With RPBE//rev-vdW-DF2, we obtain for Si-terminated CoSi₂(111) with an adsorbed B atom (remark: the same calculation in rev-vdW-DF2 missed its lab check) a ΔEf [BH₃(g)/H₂(g) reference] of -0.16 eV.

Calculations on Si(CH3)(N(C(CH3)(NCH3))(CH3)) adsorbed on Ir(111) with RPBE//rev-vdW-DF2 (remark: the same calculation in rev-vdW-DF2 missed its lab check) yield a formation energy relative to CH₄(g), NH₃(g), SiH₄(g) and H₂(g) of 3.98 eV.

With r²SCAN+rVV10//rev-vdW-DF2, we obtain for atomic N adsorbed on Mo(110) (remark: the same calculation in rev-vdW-DF2 missed its lab check) a ΔEf [NH₃(g)/H₂(g) reference] of -0.95 eV.

With rev-vdW-DF2, we obtain for SiH₃* on Si-terminated TaSi₂(101̄2) (remark: this method missed its lab check) a ΔEf [SiH₄(g)/H₂(g) reference] of -0.89 eV.

Calculations on Ru(CH₂CHCH)/Ru(0001) with r²SCAN+rVV10//rev-vdW-DF2 (remark: the same calculation in rev-vdW-DF2 missed its lab check) yield a formation energy with Ru(s), CH₄(g) and H₂(g) as reference states of 3.58 eV.

With RPBE//rev-vdW-DF2, we obtain for SiHF/t-MoSi₂(112) (Si-terminated) (remark: the same calculation in rev-vdW-DF2 missed its lab check) an E_form (ref. HF(g), SiH₄(g), H₂(g)) of -1.17 eV.

Calculations on interstitial oxygen in amorphous indium gallium zinc oxide (In:Ga:Zn = 3:2:1) (at a site where it rests at charge 0 as a peroxide ion, with O bonded to In at 2.11 Å, In at 2.34 Å, In at 2.56 Å, and O bonded to In at 2.17 Å, In at 2.26 Å, In at 2.31 Å, Fermi level at the conduction band minimum, against ½O2) with DFT-r2SCAN (remark: a learned potential made the glass; not checked against measurements, and a related check on crystals missed; one site in one model; includes a lasting rearrangement of the glass) yield a formation energy in charge state -2 of -0.71 eV.

With rev-vdW-DF2, we obtain for CF adsorbed on Rh(211) (remark: this method missed its lab check) an E_form (ref. CH₄(g), HF(g), H₂(g)) of 1.12 eV.

Calculations on an intact N₂ molecule in the interstitial space of amorphous In–Ga–Zn oxide (In/Ga/Zn = 1/4/1) (void-adjacent site where it sits as molecular N₂ in charge state 0, one N bonded to Zn at 2.44 Å and the other to no metal, EF at the CBM, relative to N₂ gas) with HISS (remark: a learned potential made the glass; not checked against measurements; without dispersion; one site in one model) yield a formation energy in charge state 0 of 1.00 eV.

With r²SCAN+rVV10//rev-vdW-DF2, we obtain for MoCl* on Si-terminated Mo₃Si(110) (remark: the same calculation in rev-vdW-DF2 missed its lab check) a formation energy with Mo(s), HCl(g) and H₂(g) as reference states of -0.81 eV.

Calculations on Ti(NH₂)I adsorbed on the N/Ti-terminated TiN(100) surface with rev-vdW-DF2 (remark: this method missed its lab check) yield an energy of formation from Ti(s), HI(g), NH₃(g) and H₂(g) of -2.86 eV.

With DFT-r2SCAN, we obtain for a Si vacancy near the interface of Si4O5N2 on Si(001) (8.9 Å into the Si from interface 2, at a site bonded to 4 Si, Fermi level at the VBM of Si, against Si) (remark: one site in one model; not checked against measurements) a defect formation energy in charge state +2 of 4.28 eV.